First-principles data

[HSE06 hybrid DFT] Ga-site Ge near the a-Al2O3/a-InGa3Zn2O8 interface, d = 0.6 Å from interface 1 into a-InGa3Zn2O8, local coordination 4 × O (remark: one site in one model; one charge is only metastable; this method missed its lab check; includes rebonding): vertical CTL (0 → +1) referenced to the VBM of a-InGa3Zn2O8 = 1.89 eV, lattice relaxation energy following the vertical 0 → +1 transition = 2.27 eV, ΔQ (+1/0) = 6.3 amu^½ Å